DFT results

HSE06 hybrid DFT run on 4H-SiC, H_C defect, 4H, C k site, +1 charge state, off-center H (remark: from a small supercell, whose images affect the defect strongly; rough, as an atom is too loosely held to be harmonic) finished: k_stretch(H–Si) for the Si closest to H among those adjacent to it or to its initial site = 5.0 eV/Å², longitudinal force constant between H and the 2nd nearest of the Si atoms neighboring it or its starting site = -0.5 eV/Å², spring constant for stretching between hydrogen and each of the 2 closest carbon atoms adjacent to it or to its initial position = 2.7 eV/Å², stretching constant k(H–Si) for the 3rd–4th nearest Si among atoms neighboring H or its starting site = 0.8 eV/Å²